crystal & space group & system & functional & remark & result \\
\hline
RbZn4As3 & P4/mmm & -1.5% biaxial strain in the (001) plane & LDA & - & strain energy 3.230 meV per atom; ⟨σ∥⟩ (tension positive) -1.439 GPa \\
W2Mo & P-3m1 & +3% biaxial strain in the (0001) plane & EAM (force field) & without LO-TO splitting & highest-frequency Γ mode without LO–TO splitting 222 cm^-1 \\